Within RPBE, Co diffusion in Ru (bulk) (remark: the same calculation in r2SCAN missed its lab check) is found to have an Ea (diffusion, incl. any defect formation) of 4.58 eV.
The etch step (*Si)SiF3 + F(g) → *Si• + SiF4(g) (F• breaking the last Si-Si back bond) on Si(111) terminated with one H per outermost Si atom (surface area of 1.15 nm² per cell) was studied in HSE06-D3(BJ)//r2SCAN+rVV10 with a CCSD(T) cluster correction (remark: not checked against measurements), where its ΔE (separated reactants → separated products) equals -3.74 eV.
Within r2SCAN+rVV10, Hf₀.₇₅Zr₀.₂₅O₂:Y (Pca2₁, 12.5% cation-site substitution, 3.12% of O sites vacant for charge balance) (no applied stress, one quasirandom Hf₂₁Zr₇Y₄O₆₂ supercell, single-domain homogeneous reversal by way of the T phase (P4_2/nmc)) is found to have a cell volume per cation at the saddle point of 33.87 Å3 and a computed E_gap (at the transition state) of 4.41 eV.
Within HSE06 on r2SCAN geometries, P on Si's site at the threading edge (a-type) dislocation in SiC (P6₃mc) (4H form, slip vector 1/3⟨11-20⟩ on (1-100), line sense along [0001], best core structure found by energy, defect repeat distance along the line 10.1 Å) (remark: not checked against measurements) is found to have a most stable charge state at the dislocation core with the Fermi level at mid-gap of 0.00 e, a most stable charge state in the bulk with the Fermi level at mid-gap of 1 e, a core-site defect level (+1/0) above bulk Ev of 1.52 eV and a core-site defect level (0/-1) above bulk Ev of 1.57 eV.
Within optB88-vdW//rev-vdW-DF2, the decomposition of CH₃CH₂I* into CH₃CHI* and H* over Rh(111) with MeCp preadsorbed at 1.9 × 10¹⁴ cm⁻² (in-plane cell area 1.57 nm²) (remark: the same calculation in rev-vdW-DF2 missed its lab check on clean surfaces' barriers; only an estimate, as no saddle converged; further bonds break past the saddle; the top lies below the separated reactants or products) is found to have an energy barrier for the surface reaction from the adsorbed initial state of 0.46 eV.
Within r2SCAN+rVV10, initially bare ZrN(100) after substitution of 7.2 N per nm², each by 3 F (surface area of 0.84 nm² per cell) (remark: a rebuilt layer, which a real surface needn't reach) is found to have an electron work function of 5.05 eV and a work-function difference, modified minus unmodified surface of 2.76 eV.
Within PBE0-D3(BJ)/SMD//B3LYP-D4, the oxidation of the Si-Si bond in the silicon cluster model SiH(SiH₃)(OH)-SiH₃ by aqueous H₂O₂/NH₃ (3 additional explicit water molecules, 1 M preassociated etchant, stepwise oxidation) (remark: this method missed its lab check) is found to have a Gibbs free energy of association of the separated reactants into the reactant complex at 25 °C of 12.5 kJ mol⁻¹, a Gibbs free energy of the first transition state (Si-O bond formation and H transfer) relative to the separated reactants at 25 °C of 39.7 kJ mol⁻¹, a ΔG(separated reactants → intermediate adduct) at 25 °C of 30.9 kJ mol⁻¹, a TS2 free energy relative to the sum of the isolated reactants (Si-O forms as Si-Si and O-O break with H transfer, T = 25 °C) of 42.9 kJ mol⁻¹ and a relative Gibbs energy of the post-reaction complex (25 °C, separated reactants as zero) of -486.3 kJ mol⁻¹.
An added S atom in NiSi (Pnma) (having replaced one Ni by kick-out, that Ni pushed off its site) was studied in LAK + defect scattering theory (remark: not checked against measurements; a host atom left its site as it relaxed; another form may be the real one; another form has nearly the same energy), where its direction-averaged residual resistivity per atomic percent in the dilute limit equals 37.0 μΩ cm per at.%.
Within HSE06 on r2SCAN geometries, an O atom (bonded to 2 Ga and 1 Zn; 3.93 Å from the defect) at interstitial H (charge -1; as a hydroxyl; nearest metals Zn at 2.5 Å, Zn at 2.5 Å, Ga at 2.6 Å, Ga at 2.6 Å and Ga at 2.9 Å) in amorphous phase of In-Ga-Zn-O with 1:2:1 cation stoichiometry (remark: such values missed their lab check; a learned potential made the glass; metals trap two of the electrons, and in HSE06 such forms are almost never as stable as charge +1; includes a lasting rearrangement of the glass) is found to have a ¹⁷O quadrupolar coupling constant C_Q of 5.89 MHz.
An In atom (bonded to 5 O at 2.06 to 2.17 Å) in amorphous phase of In-Ga-Zn-O with 3:2:1 cation stoichiometry (undefected host, quenched structure no. 3) was studied in HSE06 on r2SCAN geometries (remark: such values missed their lab check, which had only other elements; a learned potential made the glass), where its indium-115 quadrupolar coupling C_Q equals 158 MHz.
Within PBE0-D3(BJ)//ωB97X-D3(BJ), the product complex for the gas-phase protonolysis reaction InHF₂ + H₂ → InH₂F + HF (2S+1 = 1) (remark: not checked against measurements) is found to have an enthalpy relative to the separated reactants at 298 K of -27.0 kJ mol⁻¹.
Within r2SCAN molecular dynamics, one impact of a neutral 25 eV Ar atom on fluorinated m-HfO₂(-111) holding 18.3 F/nm², after 2.3/nm² exchanges of O for 2 F (incidence along the surface normal, impact parameter 1.32 Å with respect to F at height 1.0 Å and 0.56 Å with respect to Hf at depth 0.5 Å, surface temperature 0 K, depth counted downward from the top host atom) (remark: one trajectory, not a mean) is found to have a distance of the incident particle from the nearest target atom 1.2 fs into the simulation of 3.23 angstrom, a distance of the incident particle from the nearest target atom 7.1 fs into the simulation of 2.66 angstrom, a distance of the incident particle from the nearest target atom 13 fs into the simulation of 2.14 angstrom, a distance of the incident particle from the nearest target atom 19 fs into the simulation of 1.82 angstrom, a distance of the incident particle from the nearest target atom 26.9 fs into the simulation of 1.98 angstrom and a distance of the incident particle from the nearest target atom 32.9 fs into the simulation of 1.78 angstrom.
Within r2SCAN+rVV10, the etch step *YF3 + *O + HF(g) + HF(g) → *YF3-F + *O-H + HF(g) (HF splitting its H-F bond over YF3 and O, with a second HF as the proton's relay) on bixbyite-structure Y₂O₃(111) after fluorination, 9.3 F·nm⁻² (simulation cell of 1.94 nm²) (remark: not checked against measurements; an adsorbed atom ends beneath the surface; the surface has many forms, and lower ones may exist) is found to have an energy of reaction for the most favourable site examined, with reactants and products at infinite separation of -0.74 eV.
A Zn atom (bonded to 4 O; 2.35 Å from the defect) at interstitial H (charge -1; as H on metal; nearest metals Zn at 1.7 Å, Zn at 1.8 Å, Zn at 2.3 Å, Zn at 2.4 Å and Zn at 2.7 Å) in gallium zinc oxide (amorphous, 1 Ga per 1 Zn) was studied in LAK on r2SCAN geometries (remark: such values missed their lab check; a learned potential made the glass; usually not the lowest form at this charge; includes a lasting rearrangement of the glass), where its zinc-67 quadrupolar coupling C_Q equals 26.1 MHz.
Within DD-PBE0 on HSE06 geometries, a defect pair of an Y-on-Zr substitution and a C-on-O substitution (Y_Zr–C_O) in monoclinic ZrO₂ (P2₁/c) (charge +2, spin 1/2, on the O site with 3 Zr at a mean 2.09 Å, about C1 symmetry, nucleus: O with 4 Zr at 2.13 to 2.32 Å, 2.59 Å from the atom with the most spin) is found to have an a_iso(¹⁷O) of -7.62 MHz, an axial component of the ¹⁷O hyperfine tensor, (A∥ − A_iso)/2 of -2.26 MHz, a quadrupolar coupling constant χ of oxygen-17 of -1.05 MHz and an atomic spin population (Voronoi partitioning) of 0.018 electrons.
One HF molecule in glassy GeSe₂ was studied in r2SCAN+rVV10 (remark: not checked against measurements; a learned potential made the glass; in some cells a lower path may be missing, or what the saddle joins is unconfirmed, or the top is approximate, as no saddle converged), where its energy barrier for permeation from the gas phase to the highest saddle point on the most favourable path through the glass, median across 5 simulation cells equals -0.02 eV, its ZPE-corrected permeation barrier (highest point on the lowest-barrier path through the glass, relative to the free gas, median of 5 cells) equals 0.02 eV, its median diffusion barrier over 5 cells (highest point on the lowest-barrier path through the glass, relative to the lowest-energy site) equals 0.44 eV and its diffusion activation barrier ED with zero-point vibrational energy (deepest well to the highest point on the easiest path through the amorphous matrix, median for 5 cells) equals 0.44 eV.
The reaction SiH3* → SiH2* + H* (decomposition of an adsorbed fragment; the group's H moves to a surface Ga atom that is two bonds from its site, and its Si atom bonds to a surface As atom that is three or more bonds from its site) at two bonded surface atoms (Ga-SiH3 and As-H) on otherwise bare GaAs(110) (A = 1.35 nm² per surface cell) was studied in ωB97M-V//r2SCAN+rVV10 (remark: r2SCAN+rVV10 missed its lab check on barriers), where its activation barrier equals 1.33 eV and its reverse activation energy equals 1.05 eV.
Within HISS, near-interfacial O_i defect in an a-HfO₂/a-InGaZnO₄ stack (a-InGaZnO₄, 6.9 Å from interface 2, neighbours 1 In + 1 O + 1 Zn at q = 0, 1 Ga + 3 Zn at q = -2) (remark: one site in one model; shallow levels aren't counted; includes a wider rearrangement of the stack; the defect moves or rebonds away from this site; its depth differs with its charge) is found to have a preferred charge state for a Fermi level at the valence band top of amorphous InGaZnO₄ of 0.00 e and a stable charge state at the CBM of amorphous InGaZnO₄ of -2 e.
The reaction In-O + H2S → In-SH + H-O of one molecule with one In-O bond in glassy InGaZnO₄ (attack at the In of one InO6 unit, on a typical 2.13 Å bond whose leaving O is linked to 1 Ga and 2 In at 98° and 136° to it) was studied in r2SCAN+rVV10 (remark: this method missed its lab check on reaction energies; a learned potential made the glass; other bonds change too; the search is unsure in glasses with a metal; the molecule falls apart with no barrier), where its ΔrE relative to the infinitely separated molecule and glass, negative if exoergic equals 1.64 eV.
H interstitial near the interface between HfO₂ and In-terminated InAs(001) (7.1 Å into the InAs from interface 2, the lower cation-terminated (001) face of InAs against HfO2, bonded to 1 As at charge +1, bonded to 1 In at charge -1, Fermi level at the VBM of InAs, against H2 molecules) was studied in r²SCAN (remark: one site in one model; its depth differs with its charge; not checked against measurements), where its formation energy, charge state +1 equals 0.62 eV and its formation energy, charge state -1 equals 1.91 eV.
Within HSE06+rVV10 on r2SCAN+rVV10 geometries, one Pb atom on free-standing monolayer 1T-HfS2 with two S vacancies, one in each face and as close as they can be (where it lands, in a periodic sheet of 46 atoms) (remark: the spin state depends on the k-mesh) is found to have a HOMO energy referenced to vacuum at the atom-bearing face of -4.79 eV and a bottom empty electronic level, measured from the vacuum level on the side where the atom sits of -4.51 eV.
Within HSE06 on r2SCAN geometries, an O atom (bonded to 2 In and 2 Zn; 2.42 Å from the defect) at an O vacancy (charge +2; the missing O was bonded to 2 In and 2 Zn; nearest metals Zn at 2.1 Å, Zn at 2.3 Å, In at 2.4 Å, In at 2.4 Å and Zn at 2.8 Å) in indium zinc oxide (amorphous, 1 In per 2 Zn) (remark: such values missed their lab check; a learned potential made the glass; includes a lasting rearrangement of the glass) is found to have a ¹⁷O quadrupolar coupling constant C_Q of -3.72 MHz.
Within r2SCAN on HSE06 geometries, a defect pair of an In vacancy and an O-on-P substitution (V_In–O_P) in InP (charge -1, spin 1/2, about Cs symmetry, nucleus: In with 4 P at 2.53 to 2.60 Å, 6.36 Å from the atom with the most spin, mean of 2 alike) (remark: the isotropic part lacks core polarization; in a test radical the isotropic part was over 25% off the all-electron value) is found to have an A_iso(¹¹⁵In) of 38.2 MHz and an axial component of the ¹¹⁵In hyperfine tensor, (A∥ − a_iso)/2 of 4.82 MHz.
Within ωB97M-V/SMD//B3LYP-D4, the aqueous cleavage of the Si-B bond of Si(OH)3-BH3⁻ (a cluster model of boron-doped silicon) by F⁻ (3 further explicit waters, etchant at 1 mol/L, dissociative path) (remark: this method missed its lab check; continuum solvation is poor at so high a charge) is found to have an overall free-energy barrier ΔG‡ (25 °C, largest climb from the reactants or any earlier minimum) of 153.5 kJ mol⁻¹, a log10 of the Eyring rate constant per bond (s⁻¹) at 25 °C and 1 M etchant of -14.1 and a decimal logarithm of the second-order Eyring rate coefficient per bond in dm³ mol⁻¹ s⁻¹ at 25 °C and infinite dilution of -14.1.
B on Al's site at the Al core of the 30° Shockley partial in AlAs (F-43m) (Burgers vector 1/6⟨112⟩, line along ⟨110⟩, glide plane (111), core structure: glide set, with its core atoms paired along the line, one defect per 16.1 Å of line) was studied in r²SCAN (remark: this method missed its lab check in Si), where its binding energy to the dislocation in charge state 0 (positive = attractive) equals 0.74 eV.
Within r2SCAN+rVV10, the reaction N-AlMe(OiPr)* + N2H4 → N-Al(OiPr)(NHNH2)* + CH4 (co-reactant's ligand exchange; following N-H* + AlMe2(OiPr) → N-AlMe(OiPr)* + CH4; the grafted Al is bonded to one N and one NH2 of the surface) on AlN(10-10) surface terminated by one NH₂ per top-layer Al and one H per top-layer N (A = 0.93 nm² per surface cell) is found to have a ZPE correction to the activation barrier, relative to the adsorbed state of -0.13 eV, a change in the transition-state energy on including ZPE, versus separated reactants of -0.08 eV, a ΔE_ZPE of adsorption, prior to reaction of 0.05 eV and a ΔZPE of reaction (separated reactants → separated products) of -0.02 eV.
Within r2SCAN ΔSCF on r2SCAN+rVV10 geometries, an N atom (in a molecule with no bond to the surface; bonded to H and 2 Si) of intact adsorbed SiMe3(NHSiMe3) on clean Ir(111) (areal coverage of 0.98 per square nanometer) (remark: its lab check passed, but had no case like this; at best metastable, as a reacted form is lower) is found to have a N 1s core-level binding energy (CLBE, Fermi-level reference, aligned to one measured peak) of 396.74 eV.
Within collision-limit rate theory on r2SCAN-D4//ωB97X-D3(BJ), the gas-phase ligand exchange Zr(N(CH3)2)4 + Al(CH3)3 → Zr(N(CH3)2)3(CH3) + Al(N(CH3)2)(CH3)2 (remark: not checked against measurements; no saddle was found, and the real rate may be far lower; the pair may be trapped as a complex) is found to have an upper bound on log10(k∞/cm³ molecule⁻¹ s⁻¹) at 100 °C of -10.6, an upper bound on log10(k∞/cm³ molecule⁻¹ s⁻¹) at 200 °C of -10.3, an upper bound on log10(k∞/cm³ molecule⁻¹ s⁻¹) at 300 °C of -10.1 and an upper bound on log10(k∞/cm³ molecule⁻¹ s⁻¹) at 400 °C of -10.0.
Within r2SCAN molecular dynamics, the recoil ejection of O from the surface of fluorinated anatase TiO2(101), with 5.2 terminal F and 5.2 bridging F per nm² (outward normal impulse on the oxygen atom, bound to the surface via 3 titanium neighbors and recessed 1.99 Å from the highest atom, recoil energy 11.64 eV, one trajectory in a 1.16 nm² cell at 0 K) is found to have a ΔE_pot at 61.01 fs of 10.06 eV and a ΔE_pot at 88.01 fs of 10.13 eV.
gaseous AgH (name: silver monohydride) was studied in binary-encounter-Bethe (BEB) theory on G0W0 levels//ωB97X-D3(BJ) (remark: not checked against measurements), where its electron-impact ionisation rate coefficient for Maxwellian electrons at kT = 2 eV equals 2.8e-16 m³/s, its electron-impact ionisation rate coefficient for Maxwellian electrons at kT = 3 eV equals 1.9e-15 m³/s, its electron-impact ionisation rate coefficient for Maxwellian electrons at kT = 5 eV equals 1.1e-14 m³/s and its electron-impact ionisation rate coefficient for Maxwellian electrons at kT = 10 eV equals 5e-14 m³/s.
an N dangling bond (backed by three Ga) with added Cl near the interface of Si3N4 on the polar faces of Al0.25Ga0.75N (1.0 Å into the Al0.25Ga0.75N from interface 2, the N face, (000-1), of Al0.25Ga0.75N against Si3N4) was studied in r²SCAN (remark: one site in one model; a lower structure may be missing; the passivant also bonds to other atoms; the passivant doesn't stay bonded at the defect; the defect moves or rebonds away from this site; the same calculation in HSE06 missed its lab check), where its thermodynamic charge transition level ε(0/-2) referenced to the Al₀.₂₅Ga₀.₇₅N valence band maximum equals 1.39 eV.
Within HSE06 (relaxed in HSE06) + transition-state theory with r2SCAN prefactors, chlorine interstitial defect in a-In-Zn-O, In/Zn = 2/1 (averaged over sites) (remark: a learned potential made the glass; not checked against measurements; a lower hop is often missed; one hop doesn't show how mobile it is) is found to have a log10 Γ for the lowest-barrier hop of Cl to another site, Γ in s⁻¹, q = -1, 100 °C of -5.9, a log10 Γ for the lowest-barrier hop of Cl to another site, Γ in s⁻¹, q = -1, 250 °C of -0.5 and a log10 Γ for the lowest-barrier hop of Cl to another site, Γ in s⁻¹, q = -1, 400 °C of 2.4.